Calculated properties

With DFT-r2SCAN, we obtain for Zr6Co16Ge7 (Fm-3m) a crystallographic density Dx of 8.56 g/cm^3, a formation energy with respect to competing phases of 37 meV per atom, a cohesive energy of 5.12 eV atom⁻¹ and a Fermi-level density of states of 0.40 per eV per atom. Calculations on chalcopyrite-type LiPN2 with DFT-r2SCAN yield an E_f of -0.96 eV atom⁻¹. With DFT-HSE06, we obtain for GaNaSe2 (I-42d) a calculated bandgap energy of 2.81 eV. Calculations on AuCu5CsP2 (P4/mmm) with DFT-r2SCAN yield an E_f of -0.23 eV atom⁻¹.